Calculated properties

Crystal & Symmetry & Case & Functional & Remark & Result \\
\hline
an O vacancy holding two H in amorphous Ga2O3 & - & mean over sites & HISS & a learned potential made the glass; not checked against measurements & lowest activation energy E$_a$ for forming H$_2$ from two metal–hydrogen bonds in one step (charge 0) 1.62 eV; minimum single-hop migration barrier of H among metal sites, q = 0 0.90 eV; minimum activation barrier for one-step conversion of two M–H bonds to one M–H bond and one O–H bond at charge 0 1.56 eV \\
substitutional Al at a site 2.3 Å below the Ru(10$\bar{1}$1) surface & - & - & rev-vdW-DF2 & this method missed its lab check on pure metals & E$_{sub}$ (Al replacing Ru, solid Al and Ru as references) -0.58 eV; energy of the impurity at this site relative to the same kind of site 4.4 Å deep (negative means more stable here) 0.05 eV \\
bare (111) face of copper & - & RuO4 adsorbed on a full inhibitor layer of butanoic acid (bound by nPrCOOH → C4H7O2* + ½ H2; 6.1 per nm²), less one molecule per cell,, A = 1.48 nm² per cell & transition-state theory on r2SCAN+rVV10 & not checked against measurements; it binds more strongly between the inhibitors; the adsorbed precursor is ionized, so this holds only at about one per cell; with estimated vibrations & E$_a$(molecular desorption, 250 °C) in the Arrhenius rate law 0.89 eV; log10 of the desorption prefactor of the molecularly adsorbed species in s⁻¹ at 250 °C 15.4; log10(k$_{des}$/s⁻¹) for molecular desorption at 150 °C 4.7; log10(k$_{des}$/s⁻¹) for molecular desorption at 250 °C 6.8; log10(k$_{des}$/s⁻¹) for molecular desorption at 350 °C 8.2 \\
CH$_3$CCH–MoSi$_2$(110) adsorption system (tetragonal substrate, molybdenum/silicon surface termination) & - & - & detailed balance with unit sticking on r2SCAN+rVV10//rev-vdW-DF2 & the same calculation in rev-vdW-DF2 missed its lab check on binding energies & log10 of the desorption rate constant in s⁻¹ at 200 °C -14.8; log10 of the desorption rate constant in s⁻¹ at 300 °C -9.1; log10 of the desorption rate constant in s⁻¹ at 400 °C -5.1 \\
free pair of neutral nitrogen and silicon atoms & - & lowest state found, E(AB) − E(A) − E(B) & scalar-relativistic r2SCAN & not checked against measurements & pair potential V(r) at r = 0.1 Å 7482.4 eV; pair potential V(r) at r = 0.125 Å 5256.9 eV; pair potential V(r) at r = 0.2 Å 2358.5 eV; pair potential V(r) at r = 0.25 Å 1540.0 eV; pair potential V(r) at r = 0.3 Å 1038.8 eV; pair potential V(r) at r = 0.35 Å 717.0 eV \\
ZnInGaO$_4$ & R3m, No. 160 & Sb$_\text{Ga}$, ordered host, 1×10²⁰ defects per cm³ in charge state 0 & PBEsol (partly with r2SCAN force constants) + T-matrix and Boltzmann transport & the same calculation in r2SCAN missed its lab check; the real, disordered material conducts heat much less well & average inverse relaxation time for phonon-defect scattering at 0.5 THz (mass term only) 0.0035 ns⁻¹; average inverse relaxation time for phonon-defect scattering at 1 THz (mass term only) 0.058 ns⁻¹; average inverse relaxation time for phonon-defect scattering at 1.5 THz (mass term only) 0.34 ns⁻¹; average inverse relaxation time for phonon-defect scattering at 2 THz (mass term only) 1.2 ns⁻¹; average inverse relaxation time for phonon-defect scattering at 3 THz (mass term only) 3.3 ns⁻¹; average inverse relaxation time for phonon-defect scattering at 4 THz (mass term only) 28 ns⁻¹ \\
RuO4 adsorbed on AlN(0001), with NH2 on three in four of the top Al atoms and NH3 on the rest & - & coverage 1.00 per nm², intact & r2SCAN+rVV10 & the gap nearly closes, so it's sensitive to the cell and method; the slab has an unscreened polarization field & net QTAIM charge of the adsorbate -0.20 e; change in vacuum level on adsorption 0.54 eV \\
the gas-phase dissociation FeBr(CO)4⁺ → FeBr(CO)3 + CO⁺ & - & - & ωB97M-V//ωB97X-D3(BJ) & not checked against measurements; a ground state's spin is unsure & dissociation energy (T = 0 K) 7.19 eV \\
aqueous HO$_2$⁻ etch step that breaks the Si-O bond of the SiO$_2$ model cluster Si(OH)F$_2$-OSiH$_3$ but not the etchant's O-O bond & - & associative alternative to the lowest reaction path identified, at 1 M etchant with 3 more explicit waters & ωB97M-V/SMD//B3LYP-D4 & this method missed its lab check & Gibbs free energy of activation ΔG‡ at 25 °C for the greatest climb from the reactants or any previously reached minimum 85.8 kJ/mol \\
oxygen vacancy in 10:1:1 amorphous In-Ga-Zn oxide (In:Ga:Zn cation ratio) & - & O site with 2 In + 1 Ga neighbours, averaged over 4 sites & HSE06 & a learned potential made the glass; not checked against measurements; the RPA puts such levels lower in energy; leaves out sites that trap nothing; some of its traps are shallow in r2SCAN, and may ionise in a larger cell & trap depth E$_c$ − E$_t$ (+2/0) -0.72 eV; energy of the conduction band minimum relative to the (+2/0) transition level, after any downhill hop at each charge -0.91 eV; ε(+2/0) below the CBM, with both charge states at the same site -0.24 eV \\
clean ($\bar{1}$11) face of HfO$_2$ in the monoclinic phase & - & F atom (bonded to 3 Hf of the surface) of reacted F2 (split into 2 × F (on Hf)), coverage 0.76 × 10¹⁴ cm⁻² & r2SCAN+rVV10 & other products may be lower & shortest F–Hf_surf bond distance 2.05 angstrom; longest F–Hf(surf) bond length 2.69 angstrom; vertical position with respect to the top non-H surface atom prior to adsorption 0.2 angstrom \\
adsorbate-free Si(100) with buckled Si-Si dimers in a p(2×2) arrangement & - & Si atom (bonded to 2 H, and to 2 Si of the surface) of intact adsorbed SiH2, coverage 0.85 × 10¹⁴ cm⁻² & r2SCAN ΔSCF on r2SCAN+rVV10 geometries & not checked against measurements & XPS chemical shift of Si 2p3/2 vs. Si bonded to 2 H in SiH$_2$(g) -3.50 eV; Si 2p3/2 BE shift, initial-state part (reference: Si bonded to 2 H in gas-phase SiH$_2$) 0.16 eV; screening term in ΔE$_B$(Si 2p3/2) relative to Si bound to 2 H in SiH$_2$(g) -3.66 eV \\
cleavage of chlorine from surface-bound SiH$_3$Cl, with SiH$_3$ and Cl both staying adsorbed, on NbSi$_2$(10$\bar{1}$2) terminated by silicon & - & - & harmonic transition-state theory on optB88-vdW//rev-vdW-DF2 & the same calculation in rev-vdW-DF2 missed its lab check on barriers & log10 k$_f$(200 °C) in s⁻¹ 9.5; log10 k$_f$(300 °C) in s⁻¹ 10.0; log10 k$_f$(400 °C) in s⁻¹ 10.4; log10 of the reverse reaction rate per site in s⁻¹ at unit coverages and 300 °C 4.2; log10 of the reactive uptake coefficient per gas-surface collision at T = 300 °C -0.1 \\
tetragonal PbTiO$_3$ & P4mm, No. 99 & Co$_\text{Pb}$ & HSE06 & a further charge may be stable; this method missed its lab check & highest thermodynamically stable charge state 1 e; q$_{min}$ (lowest stable charge state) -1 e \\
bare (110) face of molybdenum & - & reaction MoO2Cl2 → MoO2Cl* + Cl* at a full inhibitor layer of 1-hexyne (bound by BuCCH → C6H9* + ½ H2; 5.9 per nm²), less one molecule per cell,, A = 1.54 nm² per cell & rev-vdW-DF2//r2SCAN+rVV10 & not checked against measurements & energy of the adsorbed products relative to the separated reactants -2.82 eV \\
(101) surface of α-cristobalite SiO$_2$ with 4.9 Q³ silanols/nm² & - & band of the symmetric N-H stretch of NH2 bonded to Hf (one mode per cell) at the reacting site after the step O-HfCl3* + NH3 → O-HfCl2(NH2)* + HCl (earlier: HfCl4 binds at O-H and loses Cl as HCl), in-plane cell area of 1.6 nm² & r2SCAN+rVV10 & the product may have lower forms & mean internuclear distance r of the bonds taking part in the stretch 1.015 angstrom; Cartesian spring constant between the bonded atoms along the internuclear axis 41.2 eV/Å² \\
amorphous Si3N4 with 4.3 F and 4.3 NH per nm² & - & reaction N-H* + SiMe3(NMe2) → N-SiMe3* + HNMe2 (SiMe3(NMe2) = (dimethylamino)trimethylsilane), 1.16 nm² cell & ωB97M-V//r2SCAN+rVV10 & r2SCAN+rVV10 missed its lab check on barriers; its edge-sharing tetrahedra may be unusually reactive; one patch of a glass that a learned potential made; the slab has a lower form & reaction barrier from the adsorbed state 1.13 eV; TS energy relative to separated reactants 0.31 eV \\
gaseous RhCp(CO)2 & - & - & PBE0-D3(BJ) & - & dipole moment of the molecule, μ 2.77 D; energy of the highest occupied molecular orbital -6.05 eV; calculated E$_{LUMO}$ − E$_{HOMO}$ 4.96 eV; vibrational zero-point energy 266.1 kJ/mol; standard molar entropy at 298 K 407 J/(mol K); harmonic ν̃ of the most intense IR band 2085 1/cm \\
CoSi & P213 & Ga on Si's site & r2SCAN & - & defect relaxation volume (216-site supercell) 3.1 Å³; d$_{min}$(defect–Co) 2.36 angstrom; Bader charge on the Ga point-defect atom 0.43 e \\
oxygen vacancy in 5:1:3 amorphous In-Ga-Zn oxide (In:Ga:Zn cation ratio) & - & 168-atom supercell, sample 3 & HISS + transition-state theory with r2SCAN prefactors & a learned potential made the glass; not checked against measurements & activation energy of diffusion for the defect in the +2 charge state, 100–400 °C 1.70 eV; Arrhenius pre-exponential of the diffusivity as log10(D$_0$ in cm²/s), q = +2, T = 100–400 °C -0.1 \\
interstitial H in amorphous In-Ga-Zn oxide (In:Ga:Zn = 1:2:1) & - & mean over 5 sites with 1 In + 1 Ga around the hydroxyl's O, Fermi level at the conduction band minimum, against ½H2 & HSE06 & a learned potential made the glass; not checked against measurements & formation energy in charge state +1 -0.56 eV \\
bare (001) surface of C54-TiSi$_2$ & - & surface Ti atom (bonded to 8 Si, and to N of the adsorbate; level with the adsorbate-free surface's top heavy atom) beside intact adsorbed NF3, coverage 0.64 × 10¹⁴ cm⁻² & r2SCAN on r2SCAN+rVV10 geometries & the thin slab distorts; the surface is metastable, as it has a lower form; at best metastable, as a reacted form is lower & Ti Bader charge (ground state) 1.24 e; Ti Bader charge (core-hole state, incl. hole charge) 0.84 e \\
HfO$_2$ in the antipolar Pbca structure with a cation-site Si doping level of 9.38% & - & fully relaxed Hf$_{29}$Si$_3$O$_{64}$ supercell, one special quasi-random structure & r2SCAN & not checked against measurements & min(a$_{pc}$, b$_{pc}$, c$_{pc}$) 4.980 angstrom; intermediate pseudocubic lattice parameter 5.055 angstrom; longest pseudocubic lattice parameter 5.183 angstrom \\
gas-phase dissociation Al(SiMe3)Cl2⁻ → AlCl2 + SiMe3⁻ & - & - & ωB97M-V//ωB97X-D3(BJ) & not checked against measurements & dissociation energy (T = 0 K) 3.14 eV \\
a-Zn$_2$SiO$_4$ & - & reaction Si-O + H2O → Si-OH + H-O of one molecule with one Si-O bond, single site picked for low TS energy, d(Si–O) = 1.62 Å, attacked Si coordination 4 O, leaving O coordination 1 Si + 2 Zn, angles to the bond at that O = 95°, 142° & r2SCAN+rVV10 & this method missed its lab check on reaction energies; a learned potential made the glass; other bonds change too; the search is unsure in glasses with a metal; the attacked bond doesn't fully break; includes a lasting rearrangement of the glass & ΔE$_{rxn}$ (vs. free molecule + empty glass, negative = favourable) -0.49 eV \\
bismuth-doped ZrO$_2$, monoclinic P21/c polymorph, 12.5% cation-site substitution, 3.12% of O sites vacant as compensation & - & fully relaxed Zr$_{28}$Bi$_4$O$_{62}$ supercell, one special quasi-random structure & r2SCAN & not checked against measurements & mean optical dielectric constant 4.97 \\
gaseous MoH2Cl4 & - & name: tetrachlorodihydridomolybdenum & PBE0-D3(BJ)//ωB97X-D3(BJ) & not checked against measurements; the neutral has a lower form & VIE 10.06 eV; adiabatic ionisation energy (cation relaxes to weakly associated fragments) 7.19 eV; vertical electron affinity (VEA) 3.39 eV; adiabatic electron affinity (anion optimises to a rearranged structure) 3.96 eV \\
adsorbate-free Rh (111) facet & - & C atom (in C2H5Ga; bonded to 2 H, C and Ga) of reacted GaEt3 (split into C2H5Ga (on Rh) and 2 × C2H5 (on Rh)), coverage 1.01 × 10¹⁴ cm⁻² & RPBE ΔSCF on r2SCAN+rVV10 geometries & its lab check passed, but had no case like this; other products may be lower & carbon 1s electron binding energy below the Fermi level after calibration against a single experimental peak 283.96 eV \\
Nb & Im$\bar{3}$m, No. 229 & freestanding (110) thin film (t = 1.41 nm), 6 ML, T = 300 K, I ∥ [1$\bar{1}$$\bar{1}$], atomic-sphere projection & r2SCAN & - & fraction of the ballistic conductance carried by layer 1 from the top 18.3 %; fraction of the ballistic conductance carried by layer 2 from the top 14.0 %; fraction of the ballistic conductance carried by layer 3 from the top 17.7 % \\
IrAl & Pm-3m & Al on Ir's site at the antiphase boundary on (110), with a shift of 1/2[1-11], after sliding sideways from the ideal structure & RPBE on r2SCAN geometries & not checked against measurements & E$_{seg}$ at the site nearest the fault plane, negative for binding -0.908 eV \\
isolated W adatom on the clean (001) surface of tetragonal β-Mo$_2$N-type W$_2$N & - & - & r2SCAN+rVV10 & this method missed its lab check on metal adatoms; the adatom is metastable, as it's lower once it enters or rearranges the surface; the slab's magnetism may be an artefact; the surface is metastable, as it has a lower form & atomic adsorption energy with respect to the isolated atom (negative means binding) -5.800 eV \\
process H$_2$O + Si(OH)$_3$(CH$_2$CH$_2$SiH$_3$) → SiH$_3$(CH$_2$CH$_3$) + Si(OH)$_4$ in the aqueous phase & - & undissociated solutes at 1 mol L⁻¹ in pure water, no explicit solvent molecules & r2SCAN-D4/SMD//B3LYP-D4 & checked against only a few measurements & ΔG of reaction (25 °C) -112.9 kJ/mol \\